Computed values

formula & symmetry & system & functional & remark & result \\
\hline
adsorbed H atom on NiSi(010) with mixed Ni–Si termination & - & axes b < a < c, the most weakly bound atom of an adsorbed layer of 10.4 H atoms/nm² (6 per cell), with the others left on the surface, most stable site & rev-vdW-DF2 & - & maximum host-atom displacement induced by all H atoms in the cell 0.14 angstrom; total host strain energy E$_{strain}$ from all H atoms in the cell 0.35 eV \\
monoclinic HfO2 & P21/c & F on O's site next to Lu on Hf's site, on the O site with 3 Hf neighbours at a mean 2.08 Å, net spin 0 μB at charge 0 and 1 μB at charge -1 & HSE06 & depends on the cell's size; from an extrapolated curve; such barriers missed their lab check, and real ones can be far lower & classical barrier for electron capture at charge state 0 (configuration-coordinate diagram) 0.18 eV; ΔE$_{b}$ for e⁻ capture (Marcus), initial charge state 0 0.20 eV \\
gaseous YCl3(PMe3) & - & name: trichloro(trimethylphosphine)yttrium & ωB97M-V//ωB97X-D3(BJ) & - & P 3p character of the vertically ionized orbital 46 %; Cl 3p character of the vertically ionized orbital 16 %; C 2p character of the vertically ionized orbital 10 %; Y 4d character of the vertically ionized orbital 9 %; H 1s character of the vertically ionized orbital 8 %; P 3s character of the vertically ionized orbital 5 % \\
amorphous In-Ga-Zn-O (In:Ga:Zn = 3:2:1) & - & In atom (bonded to 5 O; to 6 O without the defect; 2.70 Å from the defect) at an O vacancy holding one H (charge -1; as H on metal; the missing O was bonded to 4 In; nearest metals In at 1.9 Å, In at 2.1 Å, In at 2.4 Å, In at 2.9 Å and Ga at 3.5 Å) & r2SCAN & not checked against measurements; a learned potential made the glass; it may ionize in a larger cell; metals trap two of the electrons, and in HSE06 such forms are almost never as stable as charge +1; without the cell's charged background, about 0.2 eV higher per unit of positive charge; with the core hole its sign may differ & ΔE$_{B}$(In 1s, initial state) with respect to the pristine-film In average 0.00 eV; initial-state indium 1s core-electron binding energy minus that of the same atom without the defect 0.40 eV \\
reaction Ru(tmm)(CO)3* → Ru(tmm)(CO)2* + CO* on Ru(10-15) precovered with 11.8 H per nm² & - & 1.69 nm² cell, tmm: trimethylenemethane & harmonic transition-state theory on r2SCAN+rVV10//rev-vdW-DF2 & the same calculation in rev-vdW-DF2 missed its lab check on clean surfaces' barriers; a ligand is bound by another atom than usual; may be too fast, as any rise to the separated fragments isn't counted & log10 of the forward rate constant in s⁻¹ at 200 °C 12.5; log10 of the forward rate constant in s⁻¹ at 300 °C 12.6; log10 of the forward rate constant in s⁻¹ at 400 °C 12.6 \\
c-silicon & - & defect pair of substitutional Pt and substitutional Ge, spin-polarized, total moment 1 μB at charge state +1 and 0 μB at charge state 0 & HSE06 + one-dimensional multiphonon theory & the spin is unsure; the pair isn't bound at some charges; the carrier changes its orbital on the way; from an extrapolated curve; such values missed their lab check badly, and real capture can be far faster & direct NMP hole capture cross section, 300 K, charge state 0 1e-15 cm²; direct NMP hole capture cross section, 150 K, charge state 0 1.9e-16 cm²; direct NMP hole capture cross section, 450 K, charge state 0 2.1e-15 cm²; direct multiphonon hole capture coefficient at 300 K for the defect in charge state 0 1.6e-08 cm³/s; thermal activation energy of σ$_{p}$ near 300 K, hole capture by the defect in charge state 0 0.05 eV \\
interstitial H near the interface of SiO2 on relaxed Si0.25Ge0.75(001) & - & 1.5 Å into the amorphous SiO2 from interface 2, bonded to 1 O at charge +1, bonded to 1 Si at charge -1, Fermi level at the VBM of Si0.25Ge0.75, against H2 molecules & r2SCAN & one site in one model; the H stays a proton, with its electrons on the stack's own atoms; not checked against measurements & E$_{form}$(q = 0) 1.33 eV \\
AlH(CH$_{3}$) on the Al/Co-terminated (110) surface of CoAl at an initial PF$_{3}$ coverage of 3.3 nm⁻² & - & slab cell with a surface area of 0.91 nm² & r2SCAN+rVV10//rev-vdW-DF2 & the same calculation in rev-vdW-DF2 missed its lab check on clean surfaces; a bond is so stretched that an adsorbate may be little more than its pieces; the slab's lower magnetic state isn't used & formation energy with respect to solid Al and gas-phase CH$_{4}$ -1.86 eV; ΔΔE_ads vs. clean surface (positive = weaker binding) -0.09 eV \\
homogeneous gas reaction in which CoH(PF$_{3}$)$_{3}$ oxidatively adds NH$_{3}$ to afford CoH$_{2}$(NH$_{2}$)(PF$_{3}$)$_{3}$ & - & - & ωB97X-D3(BJ) & a species has a lower, rearranged form; the path may end in a higher isomer of the product; a species is a high-lying quintet, not what would really form & Hirshfeld charge on Co in the product 0.06 e \\
α-cristobalite SiO$_{2}$ (101) with silanol number α$_{OH}$ = 4.9 nm⁻² (single silanols) & - & C atom (in C6H19N3Sb; bonded to 3 H and N; C-N 1.48 Å; one of 2 alike) of reacted Sb(NMe2)3 (turned into C6H19N3Sb (with H from the slab, on O)), 0.61 nm⁻² coverage & HSE06 ΔSCF on r2SCAN+rVV10 geometries & not checked against measurements; other products may be lower; less sure, as electrons probably drifted into a level that the hole pulls down & core-level C 1s binding-energy shift (relative to C bonded to 3 H and N in gaseous Sb(NMe2)3) 0.87 eV \\
gas-phase protolysis Ir(acac)(CO)2 + (CH3)2NNH2 → Ir(CH3N(CH3)NH)(CO)2 + Hacac & - & Hacac: acetylacetone (enol), acac: acetylacetonate & PBE0-D3(BJ)//ωB97X-D3(BJ) & the same calculation in ωB97M-V missed its lab check on transition metals' reaction enthalpies & enthalpy of reaction at 298 K 58.9 kJ/mol \\
a-InGaZnO$_{4}$ surface at a coverage of 6.9 OH/nm² & - & band of the bend of OH bonded to Ga and Hf (the higher in wavenumber of 2 such; one mode per cell) at the reacting site after the step O-H* + HfCl4 → O-HfCl3* + HCl, 1.2 nm² per periodic cell & PBEsol & not checked against measurements; one small patch, and a learned potential made the glass; the product may have lower forms; rough, from few k-points & IR intensity per cell summed over both in-plane directions 290 km/mol \\